Task: estimate the r2SCAN result for the (02-21) surface of TaCo3 (R-3m).
Answer: work function 4.71 eV

Q: What does r2SCAN, intrinsic part, bands filled at 300 K give for Ba3RuO7 (P4/mbm, #127)?
A: The spin Hall conductivity in r2SCAN with the spin along its own flow is 4 ħ/e S/cm and the spin Hall conductivity in r2SCAN is -1 ħ/e S/cm.